DFT results

When HfNbV2O8 (space group Pmmm, orthorhombic) is calculated with r2SCAN (remark: doubtful: it includes the strain energy of another functional's geometry), the energy of mixing from HfV3O8 and HfNb3O8 in the Pmmm structure is -66.07 meV/atom.
We ran PET-OMat-S (machine-learned potential) on HfNb2VO8 (space group Pmmm, orthorhombic) (remark: doubtful: the cell and its end members may not have kept one structure) and found that its energy of mixing from HfV3O8 and HfNb3O8 in the Pmmm structure is -86.30 meV/atom.